[DFT-HSE06] BiPtSb (P2_13) (remark: doubtful: it includes the strain energy of another functional's geometry): ΔHf = -0.47 eV/atom
[DFT-r2SCAN] Sn3Pb3Cd2S8 (Pmm2): formation energy referenced to the Pmm2 phases of Pb5Sn3S8 and Cd5Sn3S8 = 18.33 meV per atom
[DFT-r2SCAN] TiMo3Se2Te6 (P3m1), P substituting for Te (site 1 of 6), 1 in 18 (remark: doubtful: it includes the strain energy of another functional's geometry): ΔE_sub = 0.53 eV
[BEEF-vdW] Cu4Ni5 (I4/mmm): theoretical band gap = 0.00 eV
[DFT-PBEsol] ordered SrGa1.5Al0.5 (P-6m2), neutral V_Al center, 24-atom simulation cell, with respect to the elemental phases: energy of formation = 1.17 eV
[CAM-B3LYP] VMnP2O8F2 (P-1), neutral Vac_O center (site 2 of 4), 28 atoms per supercell: theoretical widest DOS gap near the Fermi level EF = 6.472 eV, theoretical energy of the lowest unoccupied state relative to the highest occupied state = 6.472 eV, net spin magnetisation per cell = 10 μ_B, maximum local spin moment = 3.445 μ_B
[rev-vdW-DF2] URh2Ge2 (P4/nmm) (remark: not the ground state): magnetic moment per atom = 0.39 μB/atom
[DFT-r2SCAN] WMn2Ga (Fm-3m) (remark: doubtful): mean atomic volume = 14.2 Å3/atom
[DFT-HSE06] monoclinic HfO2 (110) surface, thickness t = 7.2 Å: average nearest-neighbour interatomic distance = 2.011 Å, film thickness (nucleus to nucleus) = 5.672 Å, shortest nearest-neighbor distance = 1.928 Å
[DFT-HSE06] chalcopyrite CuBSe2 (I-42d), Ta substituting for Cu, 1 in 8: theoretical widest DOS gap near the Fermi level EF = 1.107 eV, theoretical energy of the lowest unoccupied state relative to the highest occupied state = 0.658 eV
[PET-OMAD-S (machine-learned potential)] WTi2CaO8 (C2/m) (remark: doubtful: it relaxed to a cell whose proportions differ from the given one's by over 8%; without LO-TO splitting): ω_max(Γ) = 863 cm-1
[DFT-HSE06] CdPb3SeTe3 (010) surface (Amm2), thickness t = 22.0 Å (remark: doubtful: the cell's symmetry or starting geometry may have kept it from a lower structure): theoretical band gap = 0.68 eV
[HSE12] V2MgCl6 (C2/m), isolated sheet, 2-layer (remark: not the ground state): CBM depth below vacuum = 2.01 eV
[DFT (LDA)] ordered Al0.5Ga0.5P0.25Sb0.75 (Amm2): theoretical band gap = 0.00 eV
[DFT-HSE06] alpha-Cr2Na2O7, Cl_O center (site 1 of 7), substituted fraction x = 1/28: unit cell dimension a = 7.309 Å, lattice parameter b = 6.987 Å, lattice constant c = 7.617 Å, mean nearest-neighbor distance dNN of the dopant site = 2.196 Å, per-atom volume change ΔV/V0 = 5.117 %
[TM] In2S2Se (001) surface (C2/c), thickness t = 6.0 Å: theoretical smallest valence-to-conduction band gap at the same k-point = 1.259 eV